First-principles data

HF on amorphous SiO2 with 4.1 OH/nm², adsorbed as the whole molecule, 0.69 per square nanometre | HSE06-D3//r²SCAN+rVV10 (remark: the same calculation in r2SCAN+rVV10 missed its lab check; one small patch, and a learned potential made the glass; the surface is metastable, as it has a lower form) | adsorption energy (negative if bound): -0.68 eV
HBr adsorbed on bare bixbyite In2O3(111), coverage 0.56 per nm², intact | rev-vdW-DF2//r²SCAN+rVV10 (remark: not checked against measurements; at best metastable, as a reacted form is lower in r2SCAN+rVV10) | adsorption energy (negative if bound): -0.39 eV
SO2/NH-terminated TiN(111), NH filling the next N layer, adsorbed as the whole molecule, 1.08 per square nanometre | r²SCAN+rVV10 (remark: not checked against measurements; an idealized termination) | adsorption energy (negative if bound): -0.76 eV
atomic Cl adsorbed on Ru/Si-terminated CsCl-type RuSi(110) | RPBE//rev-vdW-DF2 (remark: the same calculation in rev-vdW-DF2 missed its lab check) | adsorption energy (negative if bound): -2.52 eV | formation energy (against HCl(g) and H2(g)): -0.32 eV
Al(EtCp)Cl2 adsorbed on Al/Ir-terminated IrAl(110) | rev-vdW-DF2 (remark: this method missed its lab check) | adsorption energy (negative if bound): -3.17 eV | formation energy (against Al(s), CH4(g), HCl(g) and H2(g)): 1.55 eV
NH3 adsorbed on Mo(110) with an O precoverage of 10.7 nm⁻², cell cross-section 1.12 nm^2 | rev-vdW-DF2 (remark: this method missed its lab check on clean surfaces; the layer has a lower arrangement that the search missed) | adsorption energy (negative if bound): -1.38 eV | change in adsorption energy from the clean surface (positive if weaker): -0.26 eV
Ru(PhEt)(chd) adsorbed on Ru(0001) precovered with 1.3 PhEt per nm², 1.59 nm² cell, PhEt: ethylbenzene, chd: 1,3-cyclohexadiene | r²SCAN+rVV10//rev-vdW-DF2 (remark: the same calculation in rev-vdW-DF2 missed its lab check on clean surfaces) | adsorption energy (negative if bound): -1.61 eV | change in adsorption energy from the clean surface (positive if weaker): 0.78 eV
Cl2/GaN(10-10), clean surface, adsorbed as the whole molecule, 1.01 per square nanometre | HSE06-D3//r²SCAN+rVV10 (remark: not checked against measurements; at best metastable, as a reacted form is lower in r2SCAN+rVV10) | adsorption energy (negative if bound): -0.76 eV